Calculated properties

compound, system, functional, remark, result
otherwise H-passivated (110) surface of Si, "band of the bend of SiH bonded to three Si (2 modes per cell) at the reacting site after the step NH3(g) → NH2* + H* (at two bonded surface atoms (bare Si and bare Si)), 1.3 nm² supercell", PBEsol, the product may have lower forms, ω_harm (intensity-weighted mean) 590 cm⁻¹
a-SiO2 surface at a coverage of 4.1 OH/nm², "band of the bend of OH bonded to Si (mixed with the Si-O stretch of OH bonded to Si; motion of the slab's own bonds; the 4th highest in wavenumber of 4 such; one mode per cell) at the reacting site before the step O-H* + SiMe3(NMe2) → O-SiMe2(NMe2)* + CH4, 1.5 nm² supercell", rev-vdW-DF2, "such values missed their lab check in r2SCAN+rVV10; one small patch, and a learned potential made the glass; less sure, as it couples to atoms that were held", harmonic wavenumber 818 cm⁻¹